Calculated properties

According to HSE, Pt on the Li site in ferroelectric lithium niobate in R3c (remark: this charge state isn't settled) has a nearest-neighbour Pt–O distance, charge state +1 of 2.04 Å, an off-center displacement of Pt (charge state +1) of 0.24 Å, a nearest-neighbour Pt–O distance, charge state -1 of 1.99 Å, an off-center displacement of Pt (charge state -1) of 0.90 Å, a nearest-neighbour Pt–O distance, charge state -2 of 1.99 Å and an off-center displacement of Pt (charge state -2) of 0.91 Å.

According to r²SCAN, Pt on the La site in rhombohedral LAO in R-3c has a nearest-neighbour Pt–O distance, charge state -1 of 2.10 Å, an off-center displacement of Pt (charge state -1) of 0.76 Å, a nearest-neighbour Pt–O distance, charge state -2 of 2.23 Å, an off-center displacement of Pt (charge state -2) of 0.55 Å, a nearest-neighbour Pt–O distance, charge state -3 of 2.56 Å and an off-center displacement of Pt (charge state -3) of 0.10 Å.